First-principles data

Task: estimate the r2SCAN+rVV10 result for monoclinic BaP3 (space group P2_1/c, No. 14).
Answer: energy of formation -0.84 eV/atom

Task: estimate the r2SCAN+rVV10 result for cubic RbCl3 (space group Pa-3, No. 205).
Answer: energy of formation -1.28 eV/atom

Task: estimate the r2SCAN result for cubic LiPd2Sb (space group Fm-3m, No. 225).
Answer: energy of formation -0.61 eV/atom

Q: What does HSE06 give for LiGe2N3 (space group Cmc21)?
A: The energy of formation is -0.37 eV/atom.

Q: What does r2SCAN give for AgGa(SeO3)2 (space group P-3m1)?
A: The energy of formation is -0.98 eV/atom.

Task: estimate the r2SCAN result for NaGeP (space group R3m).
Answer: energy of formation -0.34 eV/atom

Q: What does r2SCAN+rVV10 give for monoclinic Ge4Se3S (space group Pm, No. 6)?
A: The energy of formation is -0.23 eV/atom.

Task: estimate the r2SCAN+rVV10 result for monoclinic TlSbSe2 (space group P2_1/m, No. 11).
Answer: energy of formation -0.38 eV/atom

Q: What does r2SCAN give for orthorhombic KNbO2(OH)2 (space group Ama2, No. 40)?
A: The energy of formation is -2.10 eV/atom.

Task: estimate the r2SCAN result for Tb2NiAsP (space group P63/mmc).
Answer: energy of formation -1.51 eV/atom

Task: estimate the r2SCAN result for Ba4Ti3Si3O16 (space group Cm).
Answer: energy of formation -3.29 eV/atom

Q: What does r2SCAN+U give for orthorhombic Co3MnO4 (space group Cmmm, No. 65)?
A: The energy of formation is -1.41 eV/atom.